- W2NiLi2O8 (P-1), temperature: 300 K: r2SCAN+U force from third-order IFCs as % of that from second-order IFCs at classical thermal displacements 15, Γ_4ph as a percentage of Γ_total for heat-carrying phonons 7, wave-like tunneling share of κL in percent 7
- Co2KSe2 (I4/mmm): r2SCAN (remark: without LO-TO splitting) ω_max(Γ) 241 cm⁻¹
- Hf3Si2 (P4/mbm): r2SCAN ΔSC 0.051 meV, London penetration depth λL 66 nm, ξ 1100 nm, Sommerfeld constant γ including the electron-phonon factor (1 + λ) 11 mJ/(K² mol of formula units), N_↑(EF) + N_↓(EF) 0.66 per eV per atom, unscreened plasma frequency 3.6 eV
- SnNi2Sc2 (P4/mbm): PBEsol + spin-orbit coupling ΔSC 0.045 meV, London penetration depth λL 55 nm, ξ 1300 nm, Sommerfeld constant γ including the electron-phonon factor (1 + λ) 12 mJ/(K² mol of formula units), N_↑(EF) + N_↓(EF) 0.73 per eV per atom, unscreened plasma frequency 4.3 eV
- Cd4MgO5 (I4/m): r2SCAN + spin-orbit coupling (remark: The undoped crystal's own electrons and holes change the coefficient by 10 μV/K or more up to 10¹⁹ per cm³ at 600 K and up to 10²⁰ at 900 K, and the second set's often at heavier doping and lower temperature too. Those values, of which some even have their sign reversed, hang on the gap, and on giving electrons and holes the same relaxation time. r2SCAN usually makes a gap too narrow. HSE06 gives these bands a gap of 1.33 eV) intrinsic Seebeck coefficient at 600 K with DOS scattering -375 μV/K, intrinsic Seebeck coefficient at 900 K with DOS scattering -237 μV/K
- RuPS (P21/c): r2SCAN S a-axis RMS displacement at 298 K 0.056 Å, u_rms(S) along b at 298 K 0.055 Å, root-mean-square displacement of sulfur along the c axis at 298 K 0.055 Å
- CuP3O8 (C2/m): r2SCAN (remark: has imaginary modes) largest imaginary phonon frequency -99 cm⁻¹, ω_max 1333 cm⁻¹, highest long-wavelength LO phonon frequency ωLO 1333 cm⁻¹
- In2Zn5Ba3O11 (F-43m): r2SCAN NN Zn–O separation 1.92 Å, NN In–O separation 2.17 Å, NN Ba–O separation 2.75 Å
- CdKCl3 (Pnma), temperature: 300 K: r2SCAN+rVV10 phonon frequency at 50% of cumulative κ_lat (grain size 100 nm) 41 cm⁻¹, phonon frequency at 90% of cumulative κ_lat (grain size 100 nm) 114 cm⁻¹
- Ga2ZnTe4 (I-42m), temperature: 600 K: r2SCAN+rVV10 median MFP of heat-carrying phonons 35 nm, median vg (heat carriers) 1.7 km/s, median lifetime of the phonons responsible for heat conduction 18 ps
- GaZnPS (R3m), p-type conduction: r2SCAN + spin-orbit coupling maximum S²σ/τ at 300 K 9.4 ×10¹⁰ W/(m K² s), maximum S²σ/τ at 600 K 31 ×10¹⁰ W/(m K² s), maximum S²σ/τ at 900 K 60 ×10¹⁰ W/(m K² s)
- CsLi2O3H3 (P21/m): r2SCAN O a-axis RMS displacement at 298 K 0.148 Å, u_rms(O) along b at 298 K 0.120 Å, root-mean-square displacement of oxygen along the c axis at 298 K 0.141 Å, H a-axis RMS displacement at 298 K 0.181 Å, u_rms(H) along b at 298 K 0.199 Å, root-mean-square displacement of hydrogen along the c axis at 298 K 0.175 Å